DFT results

[r2SCAN+rVV10] polar orthorhombic (Pca21) ZrO2, (001) film at 0% biaxial strain: mean Born effective charge of Zr = 5.38 e, mean Born effective charge of O = -2.69 e